Calculated properties

With MACE-MPA-0 (machine-learned potential), we obtain for Lu2RhCoC2 (lutetium rhodium cobalt carbide) (Pmmm, No. 47) a volume of 14.9 Å³/atom.